Computed values

When H3O⁺-mediated Ge–O bond hydrolysis in Ge(OGeH3)(OH)2–OGeH3 (GeO2 cluster model) in aqueous solution (3 extra explicit H2O, [etchant] = 1 M, associative pathway) is calculated with LC-ωPBE-D3(BJ)/SMD//B3LYP-D4 (remark: this method missed its lab check; probably too high, as the hydronium must stay beside the bond), the Gibbs energy barrier at 25 °C (largest rise from the reactants or any minimum reached first) is 51.8 kJ/mol and the log10 of the Eyring rate per bond in s⁻¹ (25 °C, 1 mol/L of etchant) is 3.7.
We ran PBEsol ΔSCF on r2SCAN+rVV10 geometries on a surface Hf atom (bonded to 6 O, and to N of the adsorbate; 0.9 Å below the adsorbate-free surface's top heavy atom) beside the adsorbed product of the step SiH2(NEt2)2 → SiH2(NEt2)* + NEt2* on HfO2(-111) (monoclinic, clean surface) (θ = 0.76 nm⁻²) (remark: its lab check passed, but had no case like this; the product may have lower forms; less sure for a transition metal in a compound) and found that its core-level Hf 4f7/2 binding-energy shift (relative to the substrate's own line) is 0.29 eV.
We ran LAK on r2SCAN geometries on an O atom (bonded to 1 In and 2 Ga at 1.87 to 2.13 Å) in amorphous indium gallium zinc oxide with an atomic ratio of In:Ga:Zn = 1:4:1 (defect-free, melt-quenched sample 5) (remark: such values missed their lab check; a learned potential made the glass) and found that its quadrupole coupling C_Q of ¹⁷O is 5.53 MHz.
When interstitial Cu (Cu(i)) diffusion in zincblende GaSb (space group F-43m) (path: the lowest for long-range travel, charge +1) is calculated with DFT-HSE06 (remark: a rival form or path lies close; not checked against measurements), the lowest principal value of the saddle's elastic dipole less the ground state's orientation average (positive if it expands the crystal) is -1.7 eV, the middle principal value of the saddle's elastic dipole less the ground state's orientation average (positive if it expands the crystal) is -1.5 eV and the highest principal value of the saddle's elastic dipole less the ground state's orientation average (positive if it expands the crystal) is -1.5 eV.